First-principles data

crystal, space group, method, remark, bulk modulus [GPa]
La2InGe, Amm2, PET-OMat-S (machine-learned potential), -, 51
Pd₃Se₄, #12, r²SCAN, -, 80
Sc4GeO8, C2/m, GGA-PBEsol, -, 132
TiWHf₂C₄, #160, GGA-PBEsol, -, 285
Ca6Pt5Ag, Cmmm, GGA-PBEsol, -, 74
ordered Sr₀.₅Ca₀.₅Ni₂Sn, #187, SevenNet-0 (machine-learned potential), -, 63
Cu₃CoPt₂Ti₂, #6, EAM (force field), -, 150
Co₆ScGe₄Si₂, #191, PET-OMat-S (machine-learned potential), -, 169
LaMg₈Sb₆, #148, PET-OMat-S (machine-learned potential), -, 40
ordered CuSn₀.₅Si₀.₅F₆, #2, SevenNet-l3i5 (machine-learned potential), -, 28
GaInZnPd₄Sc, #71, MACE-MPA-0 (machine-learned potential), doubtful: it relaxed to a cell whose proportions differ from the given one's by over 8%, 114
H2HgNCl, Pmma, MACE-MPA-0+D3(BJ) (machine-learned potential), -, 36
Pd₃PtLa₄, #25, PET-MAD-S 1.6 (machine-learned potential), -, 59
Zr2AlSi2, C2/c, GGA-PBEsol, -, 141
InWO₄, #65, SevenNet-0 (machine-learned potential), doubtful: it relaxed to a cell whose proportions differ from the given one's by over 8%, 190
ordered Ta₁.₅Nb₂.₅N₃, #38, GGA-PBEsol, -, 313
AgCuGa2Se4, Amm2, r²SCAN, -, 63
CrKTe₂, #166, GGA-PBEsol, -, 37
ZnInLaTe₂Se, #6, GGA-PBEsol, -, 23
InAlGaBP4, Pm, r²SCAN, -, 88
ordered ZrIBr₀.₇₅Cl₀.₂₅, #1, r2SCAN+D3(BJ), -, 25
Zn₂AgMg₄Sr, #166, PET-MAD-S 1.6 (machine-learned potential), -, 36
ordered Ba₁.₅Sr₁.₅Sn₀.₅Ge₀.₅O, #166, r²SCAN, -, 45
ordered Ni₃Si₃.₅Ge₀.₅, #6, PET-OMat-S (machine-learned potential), -, 151